At the r2SCAN+SOC level, the (11-20) surface of B4PAsSb2 (R3m) (3.5 Å film) (remark: doubtful: it includes the strain energy of another functional's geometry) shows a γ_surf of 0.9 J/m^2. At the r²SCAN level, the (11-20) surface of Pb2SnS2Te (P-3m1) (6.4 Å film) shows a γ_surf of 0.5 J/m^2. At the LDA level, the (10-10) surface of Nb6C5N (P-31m) (13.8 Å film) (remark: doubtful: it includes the strain energy of another functional's geometry) shows a γ_surf of 3.9 J/m^2. According to rev-vdW-DF2, a (100)-oriented tetragonal Pt7SnSb2 surface (I4/mmm) (7.9 Å film) (remark: doubtful: it includes the strain energy of another functional's geometry) has a γ_surf of 1.4 J/m^2. At the r²SCAN level, a (010)-oriented orthorhombic Hf2ZrTiN2 surface (Amm2) (11.2 Å film) shows a γ_surf of 2.4 J/m^2. According to r²SCAN, a (101)-oriented tetragonal Y5Sc4Rh4 surface (I4/m) (11.8 Å film) has a γ_surf of 1.1 J/m^2. At the GGA-PBEsol level, a (010)-oriented orthorhombic TlI3 surface (Pnma) (9.3 Å film) shows a γ_surf of 0.1 J/m^2. According to SevenNet-l3i5 (machine-learned potential), a (110)-oriented tetragonal NbCo2Al3 surface (P4/mmm) (4.0 Å film) has a γ_surf of 1.9 J/m^2. According to HISS, a (010)-oriented monoclinic HfVO4 surface (P2_1/c) (7.7 Å film) (remark: doubtful: it includes the strain energy of another functional's geometry) has a γ_surf of 1.2 J/m^2. According to r²SCAN, a (010)-oriented orthorhombic TaW3 surface (Immm) (4.5 Å film) has a γ_surf of 3.3 J/m^2. According to SevenNet-0 (machine-learned potential), a (001)-oriented tetragonal MnSi2 surface (I4/mmm) (14.6 Å film) has a γ_surf of 1.3 J/m^2. According to LDA, a (10-10)-oriented hexagonal Sc6MnAs2 surface (P-62m) (18.7 Å film) (remark: doubtful: it includes the strain energy of another functional's geometry) has a γ_surf of 1.3 J/m^2. At the AM05 level, a (11-20)-oriented hexagonal MgCuP surface (P6_3mc) (11.8 Å film) (remark: doubtful: it includes the strain energy of another functional's geometry) shows a γ_surf of 1.0 J/m^2. At the PET-OMat-S (machine-learned potential) level, a (110)-oriented cubic HfCoNiIn surface (F-43m) (6.6 Å film) shows a γ_surf of 1.6 J/m^2. At the GGA-PBEsol level, a (100)-oriented orthorhombic Sc3NiZn2 surface (Cmmm) (11.6 Å film) shows a γ_surf of 1.4 J/m^2. At the r²SCAN level, a (10-11)-oriented rhombohedral Co4Pd surface (R-3m) (4.4 Å film) shows a γ_surf of 2.2 J/m^2. At the rev-vdW-DF2 level, the (11-20) surface of Sc2CS (P63/mmc) (5.1 Å film) (remark: doubtful: it includes the strain energy of another functional's geometry) shows a γ_surf of 2.1 J/m^2. According to BLYP+D3, a (010)-oriented monoclinic InAl4As3Sb2 surface (Cm) (4.2 Å film) (remark: doubtful: it includes the strain energy of another functional's geometry) has a γ_surf of 0.6 J/m^2. At the HISS level, a (010)-oriented monoclinic CsSnSb surface (C2/m) (8.9 Å film) (remark: doubtful: it includes the strain energy of another functional's geometry) shows a γ_surf of 0.3 J/m^2. At the r²SCAN level, a (100)-oriented tetragonal ZrCo4Ge6 surface (I-42m) (9.2 Å film) shows a γ_surf of 1.7 J/m^2. According to optB88-vdW, the (10-10) surface of ScRh4Ga3 (R-3m) (6.2 Å film) (remark: doubtful: it includes the strain energy of another functional's geometry) has a γ_surf of 1.8 J/m^2. At the r²SCAN level, a (110)-oriented tetragonal Ca4FeO5 surface (I4/m) (10.4 Å film) shows a γ_surf of 1.1 J/m^2. At the PET-OMat-S (machine-learned potential) level, a (110)-oriented orthorhombic Y2FeIrGa4 surface (Amm2) (8.9 Å film) (remark: not the ground state) shows a γ_surf of 1.5 J/m^2. At the OFR2 level, a (11-20)-oriented NiAs-type AlP surface (7.2 Å film) shows a γ_surf of 0.7 J/m^2.